Computed values

* diffusion of the Co self-interstitial along the Σ3 (112)[1-10] symmetric tilt grain boundary in fluorite CoSi2: RPBE (remark: not checked against measurements; not relaxed in its magnetic state) segregation energy relative to the same defect in bulk CoSi₂ (negative = favourable) -0.30 eV